Calculations on a 2D sheet of PbFBr (in the unit cell of PbFI) with HSE06 hybrid DFT yield an electron affinity χ of 3.89 eV.